Computed values

tetragonal Pt5Ti3 (P4/mmm, #123), neutral platinum vacancy (next to 5 Pt and 5 Ti), 32-atom supercell, Pt-rich conditions | r2SCAN | formation enthalpy: 1.83 eV
orthorhombic BeC4Mg3N8 (I222, #23) | PBEsol | mean atomic volume: 12.7 Å³ per atom
güggenite (Cu2MgO3), arsenic substituting for oxygen (4-fold site), 1-in-24 replacement | SOGGA11 (remark: doubtful: it includes the strain energy of another functional's geometry) | substitutional energy: 4.28 eV
high-pressure delta-vanadium pentoxide, chlorine substituting for oxygen (site 1 of 3), Cl doping level: 10% | optB86b-vdW | total magnetic moment per cell: 1 μ_B | largest atomic spin magnetic moment: 0.488 μ_B
MgV2O4 (I41/amd), Bi substituting for V, 1 in 8 | BEEF-vdW (remark: doubtful: it includes the strain energy of another functional's geometry) | substitutional energy: 4.66 eV
orthorhombic Pb3S2Se(001) surface (Immm, #71), 12.7 Å thick film | HISS | computed E_gap: 1.82 eV
tetragonal Fe4Pt5 (I4/mmm, #139) | r2SCAN (remark: doubtful: the cell's symmetry or starting geometry may have kept it from a lower structure) | enthalpy of formation: -0.25 eV atom⁻¹
Fe5Co3B4 (Cm) | PBEsol | electronic DOS in a window of about ±0.4 eV centered on the Fermi energy: 0.838 states/eV per atom | degree of spin polarisation around EF: -22.22 % | largest atomic spin magnetic moment: 1.986 μ_B
Ca2MgCoRh (C2/c) | MACE-MPA-0 (machine-learned potential) | enthalpy of formation: -0.16 eV atom⁻¹
AuZn2Ga (P4/mmm), (110) surface, 7.4 Å film | HSE06 (remark: doubtful: it includes the strain energy of another functional's geometry) | surface energy γ: 0.42 J m⁻²
monoclinic HfSeTe (P21/m, #11), 2D slab, 1-layer | HSEsol (remark: doubtful: this k-mesh is coarse for a metal) | E_vac − E_CBM: 4.81 eV
MgHg4Te5 (R3m) | AM05 (remark: doubtful: it includes the strain energy of another functional's geometry) | enthalpy of formation: -0.31 eV atom⁻¹
RhPoBr (C2/m) | HSE12 | computed E_gap: 1.50 eV
monoclinic HfSe12Zr3 (Cm, #8) | r²SCAN+D3(BJ) | enthalpy of formation: -1.23 eV atom⁻¹
monoclinic CdSSeTeZn2 (Cm, #8) | rVV10 (remark: doubtful: it includes the strain energy of another functional's geometry) | enthalpy of formation: -0.60 eV atom⁻¹
monoclinic AsBa2PZn (P21/m, #11) | AM05 (remark: doubtful: it includes the strain energy of another functional's geometry) | enthalpy of formation: -0.85 eV atom⁻¹
Ag2Cl6Hf, lead substituting for silver in a sheet, 1-in-8 replacement | r²SCAN+rVV10 (remark: doubtful) | total magnetic moment per cell: 0.500 μ_B | largest atomic spin magnetic moment: 0.069 μ_B
orthorhombic B2CaIr2(010) surface (Fddd, #70), 4.6 Å thick film | rMS-RPBEl | vacuum work function: 4.12 eV
In4Se3S, Cl substituting for Se (site 3 of 3) in a sheet, 1 in 12 | LDA (remark: doubtful: it includes the strain energy of another functional's geometry) | substitutional energy: 0.15 eV
tetragonal Nb4Ta5Zr (P4/mmm, #123) | HSE06 | computed E_gap: 0.00 eV
rhombohedral CGaHf2 (R3m, #160), neutral hafnium vacancy (site 2 of 2), supercell size: 28 atoms, reference: pure elements | PBEsol | formation enthalpy: 5.38 eV
tetragonal Mg8SrZn4 (I4/mmm, #139), neutral interstitial nitrogen, supercell size: 52 atoms, reference: pure elements | LDA (remark: doubtful: it includes the strain energy of another functional's geometry) | formation enthalpy: -2.00 eV
Fe2Te (P-3m1) | r²SCAN+D3(BJ) | electronic DOS in a window of about ±0.4 eV centered on the Fermi energy: 0.491 states/eV per atom | degree of spin polarisation around EF: -31.24 % | largest atomic spin magnetic moment: 2.969 μ_B
tetragonal MgPd2Zr(110) surface (P4/mmm, #123), 4.5 Å thick film | r2SCAN | vacuum work function: 3.71 eV
tetragonal Al2Co2IrMn2Rh (P-4m2, #115) | PBEsol | a: 4.118 Å | cell length c: 5.817 Å
Co3Si2 (P-3m1), (10-11) surface, 8.0 Å film | PBEsol | surface energy γ: 2.36 J m⁻²
monoclinic GaIr4Y4 (C2/m, #12), neutral gallium antisite on the iridium site (10-fold site), 27-site supercell | PBEsol | electronic DOS in a window of about ±0.4 eV centered on the Fermi energy: 0.621 states/eV per atom
tetragonal Hf4ScZn5 (P4/mmm, #123) | HSE06 (remark: doubtful: it includes the strain energy of another functional's geometry) | enthalpy of formation: -0.22 eV atom⁻¹
tetragonal CMgScZr2 (P4/mmm, #123), oxygen substituting for carbon, 1-in-6 replacement | MACE-MPA-0 (machine-learned potential) | substitutional energy: -4.40 eV
tetragonal AlCuNi2 (I4/mmm, #139) | PBEsol | mean atomic volume: 11.2 Å³ per atom
monoclinic GeHf3O8 (P2/m, #10) | DSH | computed width of the largest electronic gap close to EF: 5.581 eV | computed gap between the highest occupied and lowest unoccupied levels: 5.581 eV
triclinic In2PSb (P1, #1), bismuth substituting for antimony (site 2 of 2), 1-in-9 replacement | HSE06 | substitutional energy: 0.39 eV